{"compound": "Si(001)-2×1 with Cl termination", "system": "reaction BH3(g) + Cl* → BH2* + HCl(g) (exchange with a surface group; the two bonds swap partners) at a surface Si atom, cell area 2.36 nm²", "method": "transition-state theory on r2SCAN+rVV10", "remark": "not checked against measurements", "base-10 logarithm of the forward reaction rate (s⁻¹ per vacant site) for the gaseous reactant at 1 Torr and 400 °C": -9.0, "base-10 logarithm of the forward reaction rate (s⁻¹ per vacant site) for the gaseous reactant at 1 Torr and 600 °C": -6.2, "base-10 logarithm of the forward reaction rate (s⁻¹ per vacant site) for the gaseous reactant at 1 Torr and 800 °C": -4.4, "base-10 logarithm of the forward reaction rate (s⁻¹ per vacant site) for the gaseous reactant at 1 Torr and 1000 °C": -3.2}
{"compound": "silanol-terminated SiO2(101) in the α-cristobalite structure, α_OH = 4.9 OH/nm² (single silanols only)", "system": "reaction O-TaCl4* + GeH4 → O-TaHCl3* + GeH3Cl (ligand swap with a co-reactant; following O-H* + TaCl5 → O-TaCl4* + HCl; the grafted Ta is bonded to one O and one OH of the surface), 1.63 nm² supercell", "method": "transition-state theory on rev-vdW-DF2//r2SCAN+rVV10", "remark": "not checked against measurements; the products lie above the transition state", "log₁₀ of the rate of crossing the barrier from the gas, per free site, in s⁻¹, at p = 1 Torr and T = 100 °C": -8.9, "log₁₀ of the rate of crossing the barrier from the gas, per free site, in s⁻¹, at p = 1 Torr and T = 200 °C": -6.4, "log₁₀ of the rate of crossing the barrier from the gas, per free site, in s⁻¹, at p = 1 Torr and T = 300 °C": -4.7, "log₁₀ of the rate of crossing the barrier from the gas, per free site, in s⁻¹, at p = 1 Torr and T = 400 °C": -3.5, "log10 of the surface reaction rate constant in s⁻¹, starting from the adsorbed state, at 100 °C": -2.6, "log10 of the surface reaction rate constant in s⁻¹, starting from the adsorbed state, at 200 °C": 0.5}